Task: estimate the r2SCAN ΔSCF on r2SCAN+rVV10 geometries result for a surface Pt atom (bonded to 9 Pt, and to C of the adsorbate; 1.0 Å below the adsorbate-free surface's top heavy atom; one of 2 alike) beside the adsorbed product of the step Ru(dmbd)(CO)3 → C9H9O3Ru* + H* (Ru(dmbd)(CO)3 dissociates at a C-H bond of one of the diene's methyls; dmbd = 2,3-dimethylbutadiene) on Pt(111)-(2×2) with 0.25 ML of O in fcc sites (surface concentration Γ = 0.94 nm⁻²) (remark: its lab check passed, but had no case like this; the program warned about the relaxation's electronic state; the product may have lower forms).
Answer: Pt 4f7/2 binding energy (referenced to the Fermi level, calibrated to one measured line) 71.33 eV, ΔBE(Pt 4f7/2) vs. the substrate peak 0.27 eV, Pt 4f7/2 CLS in the initial-state approximation, relative to the substrate peak -0.20 eV and final-state component of the Pt 4f7/2 CLS (referenced to the substrate line) 0.47 eV